At the PBEsol+DMFT level, aluminum at the silicon position in tetragonal ordered PtCoSi0.5Ge0.5 (P4mm, No. 99) (1/4 substitution) shows a maximum long-time d-shell magnetic moment in the paramagnetic phase of 0.602 μB and an instantaneous d-shell moment (maximum over sites) of 1.480 μB.

At the DFT-HSE06 level, Au substituting for Ag (site 2 of 2) in Ag3PSe4 (Pmn21) (1 in 12) (remark: doubtful: this method may have relaxed the cell to another structure than the given one) shows a substitutional energy of 0.36 eV.

According to MACE-MPA-0+D3(BJ) (machine-learned potential), In2Ga2B4As5P3 (P1) has a longitudinal wave velocity of the polycrystalline aggregate of 4.990 km/s, a transverse sound velocity vt of the polycrystalline aggregate of 2.560 km/s and a θD from elastic constants of 326.4 K.

According to DFT-HSE06, the (10-10) surface of Mn2Ge (P63/mmc) (10.7 Å film) (remark: doubtful: it includes the strain energy of another functional's geometry) has a γ_surf of 0.80 J m-2.

At the r2SCAN+SOC level, orthorhombic Sr2Ga3 (Cmcm, No. 63) shows a density of states within about 0.4 eV of the Fermi energy of 0.520 states/eV per atom.

According to DFT-r2SCAN, a (0001)-oriented rhombohedral Fe3Ir surface (R-3m, No. 166) (3.4 Å thick film) has a calculated E_gap of 0.00 eV.

At the DFT-r2SCAN level, a neutral magnesium antisite on the mercury site (site 1 of 2) in trigonal Mg3Hg2ZnTe6 (P3m1, No. 156) (36-atom supercell) shows an average displacement of first-nearest-neighbor atoms away from the defect site of -0.046 Å and a maximum host-atom displacement Δr_max of 0.055 Å.

According to DFT-r2SCAN, a (100)-oriented monoclinic Hf5TiN5 surface (C2/m, No. 12) (14.1 Å thick film) has a γ_surf of 2.99 J m-2.